BaPF (space group Cmcm, no. 63) by r2SCAN → CIELAB lightness L* 65, a* value -2, CIE b* 36, C* 36
BaCu2SbAs (space group P4/nmm, no. 129) by r2SCAN → CIELAB lightness L* 63, a* value 2, CIE b* -13, C* 13